A Ga atom (bonded to 4 O; 3.13 Å from the defect) at an O vacancy (charge 0; the missing O was bonded to 1 In and 2 Ga; nearest metals Ga at 1.3 Å, Ga at 1.7 Å, In at 2.5 Å, Ga at 3.1 Å and Ga at 3.4 Å) in amorphous In-Ga-Zn oxide (In:Ga:Zn = 1:4:1) was studied in LAK on r2SCAN geometries (remark: such values missed their lab check; a learned potential made the glass), where its ⁷¹Ga QCC (C_Q) equals -14.5 MHz.
vacancy-compensated Sr-doped Pca2₁ HfO2, Sr on 3.12% of cation sites and vacancies on 1.56% of O sites (biaxially strained (+1%) (001) film, single Hf31SrO63 SQS, coherent polarization reversal through the tetragonal structure) was studied in HSE06 on r2SCAN+rVV10 geometries (remark: the tetragonal structure is no minimum here, so the path may pass by others), where its computed band gap (at the transition state) equals 5.5 eV.
the gas-phase reaction AlH(CH3)2 → AlH(CH3) + CH3 was studied in a collision-limit estimate on r2SCAN-D4//PBE0-D3(BJ) with Lindemann falloff (remark: not checked against measurements), where its upper bound on the rate constant as log10(k/s⁻¹), 300 °C, 100 Pa N2 equals -11.2.
Within r2SCAN on HSE06 geometries, the Os_{i} defect in diamond cubic elemental silicon (charge +1, spin 1/2, about D2d symmetry, nucleus: Os with 10 Si at 2.45 to 2.75 Å, part of the defect and with the most spin) (remark: transition-metal guests' couplings missed their lab check; sensitive to the k-mesh; the orbital term is left out, and may be large; the isotropic part lacks core polarization; in a test radical the isotropic part was over 25% off the all-electron value) is found to have a dipolar hyperfine coupling constant T of ¹⁸⁹Os (A_∥ = A_iso + 2T) of 28.6 MHz.
Within LAK on r2SCAN geometries, an O atom (bonded to 1 In, 1 Ga and 2 Zn; 2.87 Å from the defect) at interstitial H (charge -1; as a hydroxyl; nearest metals Zn at 2.3 Å, Zn at 2.4 Å, Ga at 3.0 Å, In at 3.0 Å and Zn at 3.0 Å) in amorphous InGaZnO4 with a low mass density of 5.53 g cm⁻³ (remark: such values missed their lab check; a learned potential made the glass; metals trap two of the electrons, and in HSE06 such forms are almost never as stable as charge +1; includes a lasting rearrangement of the glass) is found to have a ¹⁷O NMR quadrupolar coupling parameter C_Q of -1.49 MHz.
One impact of a neutral 15 eV Ar atom on a-SiO2 with 1.4 free OH/nm² (incident along the normal, aimed at a point 0.1 Å from the middle of the widest gap between the top atoms, on a line that passes 0.78 Å from O 3.4 Å below the top and 1.48 Å from Si 3.7 Å below the top, slab at 0 K, at the moment of the greatest force on the projectile) was studied in r2SCAN molecular dynamics (remark: one trajectory, not a mean; a learned potential made the glass), where its force F exerted on the projectile equals 14.4 eV/Å, its d(projectile–nearest O) equals 1.91 Å and its projectile depth d below the host's uppermost atom (d < 0 above it) equals 1.94 Å.
Within r2SCAN on r2SCAN+rVV10 geometries, a surface Zr atom (bonded to 6 O, and to Cl of the adsorbate; 1.3 Å below the adsorbate-free surface's top heavy atom) beside reacted HCl (split into Cl (on Zr) and H (on O)) on bare (-111) surface of monoclinic ZrO2 (adsorbed at an areal density of 0.75/nm²) (remark: other products may be lower) is found to have a Bader atomic charge q(Zr) in the electronic ground state of 2.63 e and a Bader atomic charge q(Zr) in the core-hole final state, hole charge counted of 2.65 e.
Within r2SCAN+rVV10//rev-vdW-DF2, an adlayer of atomic F on Al-terminated Al3Ta(110) (1.4 nm² cell) (remark: not checked against measurements; the surface itself rearranges; at best metastable in rev-vdW-DF2; lies above a mixture of thinner and denser layers in rev-vdW-DF2; may be far too high, as forms that rebuild the surface were set aside) is found to have an average formation energy per adsorbed species at 17.2 per square nanometre, relative to F2 in the gas phase of -4.48 eV.
Within harmonic transition-state theory on RPBE//rev-vdW-DF2, bond scission in HCOOH* to give HCO* and OH* on Rh(111) with a pre-existing CH2CHCH2 adlayer of density 3.0 nm⁻² (periodic surface cell of 1.01 square nanometres) (remark: the reactant is unbound in this method, so this means little) is found to have a log10(k_1/s⁻¹), forward step, T = 200 °C of 6.3, a log10(k_1/s⁻¹), forward step, T = 300 °C of 7.4 and a log10(k_1/s⁻¹), forward step, T = 400 °C of 8.1.
Within r2SCAN + T-matrix and Boltzmann transport, the Li_{Si} defect in 4H-carborundum (polytype 4H, quasicubic silicon site, charge-neutral with 3 unpaired electrons, 1×10^20 defects per cm³) (remark: this method missed its lab check; leaves out scattering by the defect's spin or reorientation; the change in the bonds probably reaches beyond the atoms calculated) is found to have an average mass-only phonon-defect scattering rate at 2 THz of 0.039 ns⁻¹, an average mass-only phonon-defect scattering rate at 3 THz of 0.19 ns⁻¹, an average mass-only phonon-defect scattering rate at 4 THz of 0.58 ns⁻¹, an average mass-only phonon-defect scattering rate at 6 THz of 2.7 ns⁻¹, an average mass-only phonon-defect scattering rate at 8 THz of 10 ns⁻¹ and an average mass-only phonon-defect scattering rate at 12 THz of 64 ns⁻¹.
A Cl atom (in ClTi; bonded to Ti, and to Mo of the surface) of the adsorbed product of the step TiCl2* → TiCl* + Cl* (earlier: TiCl4 dissociates at its bond to Cl, then the fragment gives Cl to the face) on bare Mo(110) (coverage 0.89 per nm²) was studied in RPBE ΔSCF on r2SCAN+rVV10 geometries (remark: not checked against measurements; the product may have lower forms), where its Cl 2p3/2 core-electron binding energy shift (ΔCEBE) relative to Cl bound to Ti in an isolated TiCl4 molecule once the adsorbate-free substrate's work function is added equals -2.54 eV.
The Zn_{Hf} defect in ordered Hf0.5Zr0.5O2 (#65) was studied in r2SCAN (remark: this charge state isn't settled), where its nearest-neighbor Zn-O distance (charge state +1) equals 1.92 Å, its Zn dopant offset from the lattice site at q = +1 equals 0.43 Å, its nearest-neighbor Zn-O distance (charge state -1) equals 2.09 Å and its Zn dopant offset from the lattice site at q = -1 equals 0.09 Å.
Within rev-vdW-DF2//r2SCAN+rVV10, the reaction [C2H3O2]* + HfCp(NMe2)3 → NMe2* + [C2H3O2]Hf(C5H5)(NMe2)2* (HfCp(NMe2)3 = (cyclopentadienyl)tris(dimethylamido)hafnium) at a full inhibitor layer of acetic acid (bound by AcOH + OH* → C2H3O2* + H2O; 6.7 per nm²), less one molecule per cell, on amorphous HfO2 with 6.7 OH per nm² (1.19 nm² cell) (remark: not checked against measurements; one patch of a glass that a learned potential made) is found to have an apparent barrier (transition state vs. separated reactants) of 2.00 eV, an activation barrier from the adsorbed state of 2.70 eV and a reaction energy from the separated reactants to the adsorbed products of 1.41 eV.
Within ωB97M-V//r2SCAN+rVV10, the reaction Si2H6(g) + H* → SiH3* + SiH4(g) (exchange with a surface group; the two bonds swap partners) at a surface Ge atom next to Ge on hydrogen-covered silicon (001) 2×1 surface (2.36 nm² simulation cell) (remark: not checked against measurements) is found to have an adsorption energy before reaction, E(adsorbed) − E(separated) of -0.48 eV, a reaction energy after desorption of the gaseous product, relative to the separated reactants of -0.48 eV, an E(adsorbed products) − E(separated reactants), before desorption of -0.76 eV and a desorption energy E_des (gaseous product) of 0.28 eV.
Within optB88-vdW//rev-vdW-DF2, the reaction Si(CH3)(OC(CH3)(CHC(CH3)(O)))* → acac* + SiCH3* on Cu(111) (acac: acetylacetonate) (remark: the same calculation in rev-vdW-DF2 missed its lab check) is found to have an E_TS − E_IS, with the adsorbed reactant as initial state of 0.76 eV.
Within LAK + Boltzmann transport with a constant relaxation time, YCoGe2 (Cmcm) (r2SCAN structure, axes c < a < b) (remark: the same calculation in r2SCAN missed its lab check on Hall coefficients for a constant mean free path; so anisotropic that a polycrystal's value can lie far from the mean) is found to have a low-field ordinary Hall constant at 295 K for a field applied along the a direction (positive if hole-like) of 3.06 ×10⁻¹⁰ m³/C, an ordinary R_H at 295 K (H ∥ b, low-field limit, negative if electron-like) of 0.709 ×10⁻¹⁰ m³/C, a low-field ordinary Hall coeff. (295 K, B ∥ c, n-type negative) of 1.16 ×10⁻¹⁰ m³/C and an orientationally averaged weak-field ordinary Hall coefficient at 295 K of 1.64 ×10⁻¹⁰ m³/C.
Within LAK ΔSCF on r2SCAN geometries, an O atom (of a hydroxyl; neighbours Zn at 1.98 Å (which has 4 O), In at 2.06 Å (5 O); H at 0.985 Å; 0.99 Å from the defect) at interstitial H (charge +1; as a hydroxyl; nearest metals Zn at 2.3 Å, Ga at 2.5 Å, Zn at 2.5 Å, In at 2.6 Å and Zn at 2.9 Å) in amorphous 1:1:4 indium-gallium-zinc oxide (remark: a learned potential made the glass; includes a lasting rearrangement of the glass; without the cell's charged background, about 0.2 eV higher per unit of positive charge) is found to have an oxygen 1s core-level binding energy minus its mean value in the film without defects of 1.15 eV.
Within r2SCAN, Cl on O's site next to Li on Ga's site in beta-Ga2O3 (C2/m) (in its lowest form at each charge) (remark: not checked against measurements) is found to have a relaxation volume in charge state +1 with the Fermi level at the valence band maximum of 10.4 Å³ and a relaxation volume of the defect with charge +1, electron chemical potential at the CBM of 17.7 Å³.
Te on As's site at the intrinsic stacking fault on (111) in GaAs (F-43m) (charge +1) was studied in r2SCAN (VASP), where its Q_Bader(Te), site nearest the fault plane equals -0.5 e, its d_min(Te–Ga) at the site closest to the fault plane equals 2.689 Å, its off-center displacement of Te at the site closest to the fault plane equals 0.00 Å, its tellurium Bader net charge away from the fault (bulk-like site) equals -0.5 e, its smallest tellurium–gallium separation well away from the fault equals 2.685 Å and its off-center displacement of Te far from the fault equals 0.00 Å.
Within optB88-vdW//rev-vdW-DF2, CH3CHCH* → CH2CHCH* + H* on Ni/Si-terminated NiSi(111) (remark: not checked against measurements) is found to have a reaction energy with each species adsorbed separately of 0.13 eV.
Within r2SCAN + T-matrix and Boltzmann transport, the Hf_{Mg} defect in periclase (magnesium monoxide) (charge state +2, free-carrier scattering neglected) (remark: this method missed its lab check on dopants that give free carriers; the defect's scattering is probably a little low) is found to have a number density of defects degrading the 300 K lattice thermal conductivity by 10% of 1.7e+19 cm⁻³ and a number density of defects degrading the 300 K lattice thermal conductivity by 50% of 2.3e+20 cm⁻³.
Cl atom adsorbed on the surface of a freestanding 1T-HfSe2 monolayer was studied in HSE06 (remark: such sites, shapes and spins missed their lab check), where its N_↑ − N_↓ (q = +1) equals 0.0 μB, its Cl–Se bond length to the nearest neighbor (q = +1) equals 2.15 Å, its perpendicular height of the Cl atom above the sheet's outermost atomic plane for q = +1 equals 1.96 Å, its net Bader charge of Cl in the +1 charge state equals -0.28 e, its N_↑ − N_↓ (q = -1) equals 0.0 μB and its Cl–Hf bond length to the nearest neighbor (q = -1) equals 2.44 Å.
Within PBEsol ΔSCF on r2SCAN+rVV10 geometries, a Si atom (bonded to 2 H and 2 N, and to O of the surface) of intact adsorbed SiH2(NHtBu)2 on clean α-Al2O3(0001) surface (adsorbed at an areal density of 0.73/nm²) (remark: its lab check passed, but had no case like this; partly dissociated, with a bond stretched by over 18%; a bond of the surface opens) is found to have a Si 2p3/2 binding energy (referenced to the vacuum level of the adsorbate-free surface, calibrated to one measured line) of 106.53 eV.
the reaction RuO2I(g) + e⁻ → RuOI⁺(g) + O⁻(g) + e⁻ was studied in B2GP-PLYP-D3(BJ)//ωB97X-D3(BJ) (remark: not checked against measurements; a ground state's spin is unsure), where its E_th (thermochemical, 0 K) equals 12.92 eV.
AlN(10-10), with one NH2 on each top Al and one H on each top N, after adsorbing 2.2 HF per nm² (in-plane supercell area: 0.93 nm2) was studied in rev-vdW-DF2//r2SCAN+rVV10, where its surface-modification-induced change in vacuum level relative to the electrostatic potential at the slab center equals 0.23 eV.
cation–anion codoped Pca2₁ ZrO2 (Gd on 6.25% of cation sites, F on 3.12% of anion sites) (0 GPa, one Zr30Gd2O62F2 quasirandom supercell, spatially uniform +P to −P switching, tetragonal pathway) was studied in HSE06 on r2SCAN+rVV10 geometries (remark: 4f levels left out), where its computed band gap (at the transition state) equals 5.8 eV.
Within DLPNO-CCSD(T)/CBS//B3LYP-D4 plus ωB97M-V/SMD solvation with no outer waters and a literature proton hydration energy, the aqueous equilibrium [CoF4(H2O)2]⁻ ⇌ [CoF4(OH)(H2O)]²⁻ + H⁺ (remark: the same calculation in ωB97M-V/SMD missed its lab check; the method's mean absolute error on like measurements is 4.4 log units) is found to have an acid dissociation exponent at 25 °C of 12.8.
the reaction cyclo[C(CHC)CCHCHCH]* + O* → cyclo[C(CHC)CCCHCH]* + OH* on Ir(111) was studied in r2SCAN+rVV10//rev-vdW-DF2 (remark: the same calculation in rev-vdW-DF2 missed its lab check), where its E_TS − E_IS, with the reactants adsorbed separately as the initial state equals 1.67 eV.
Within RPBE, indium monophosphide (#216) (under uniaxial tension along [221], all other stress components relaxed) is found to have a true tensile stress at 15% strain of 9.08 GPa, a true tensile stress at 17.5% strain of 9.34 GPa and a true tensile stress at 20% strain of 8.97 GPa.
Within r2SCAN, an O atom (bonded to 3 In and 1 Ga; 2.73 Å from the defect) at an O vacancy holding one H (charge -1; as H on metal; the missing O was bonded to 2 In and 2 Ga; nearest metals Ga at 2.0 Å, In at 2.2 Å, In at 2.4 Å, Ga at 2.5 Å and Ga at 3.3 Å) in amorphous oxide of In and Ga in the atomic ratio 3:1 (remark: not checked against measurements; a learned potential made the glass; it may ionize in a larger cell; metals trap two of the electrons, and in HSE06 such forms are almost never as stable as charge +1; includes a lasting rearrangement of the glass; without the cell's charged background, about 0.2 eV higher per unit of positive charge; with the core hole its sign may differ) is found to have a ΔE_B(O 1s, initial state) with respect to the pristine-film O average of 0.59 eV and an initial-state ΔBE(O 1s) vs. the same atom without the defect of 0.58 eV.
Within ωB97M-V//ωB97X-D3(BJ), gaseous BeBr2 (name: beryllium dibromide) (remark: not checked against measurements) is found to have a VIE of 11.10 eV, an ionization energy (adiabatic) of 11.05 eV, an EA_adiab of 0.35 eV and a vertical detachment energy (VDE) of the anion of 1.38 eV.
the Σ61 (650)[001] symmetric tilt grain boundary in fcc Al was studied in PBEsol (remark: not checked against measurements), where its interfacial work of separation equals 2.01 J/m2.